MS-B86bl predicts that an antimony atom occupying a tin lattice site (site 1 of 3) in ordered Sn0.1875Ge0.8125 [Cm, #8] (substitution level 1/6) (remark: doubtful: it includes the strain energy of another functional's geometry) has a ΔE_sub of 0.14 eV.
optB88-vdW gives a neutral H interstitial in LaIrCoO6 [P312] (27-atom cell) a mean density of states in a window of roughly ±0.4 eV centred on E_F of 0.606 states/eV per atom, an electron spin polarization in an energy window around E_F of -10.79 %, a net magnetic moment of the simulation cell (spin only) of 6.314 μ_B and a maximum local spin moment of 0.909 μ_B.
PBEsol gives Sn substituting for Ga (site 1 of 2) in HfTiFe2Ir2Ga2 [P-4m2] (1 in 8) (remark: doubtful: the moment doesn't fit the electron count, so bands are partly filled on this k-mesh) a mean density of states in a window of roughly ±0.4 eV centred on E_F of 0.537 states/eV per atom, an electron spin polarization in an energy window around E_F of 11.71 %, a net magnetic moment of the simulation cell (spin only) of 0.647 μ_B and a maximum local spin moment of 0.113 μ_B.
r²SCAN gives a neutral aluminum vacancy defect in AlZn7 [C2/m, #12] (32-atom supercell, Al-rich conditions) (remark: doubtful) an E_f of 0.15 eV.
PBEsol+SOC predicts that the (010) surface plane of monoclinic TbHO2 (7.3-Å-thick slab) has a net magnetic moment μ of 1.48 μB per atom.
HSE06 gives a neutral copper vacancy defect (next to 9 Cu and 3 Rh) in Cu5Rh2 [P-1, #2] (28-atom supercell, Cu-rich conditions) (remark: doubtful: it includes the strain energy of another functional's geometry) an E_f of 1.31 eV.
HSE06 gives a vanadium atom occupying a niobium lattice site (next to 2 Au and 12 Nb) in Au2Nb3 [I4/mmm, #139] (substitution level 1/15) a ΔE_sub of 0.25 eV.
HSE06 predicts that the (010) surface plane of CaCs2ClI3 [Immm, #71] (6.0-Å-thick slab) has an avg. NN distance r_NN of 3.142 Å, a geometric slab thickness excluding atomic radii of 4.261 Å and a shortest interatomic distance of 2.706 Å.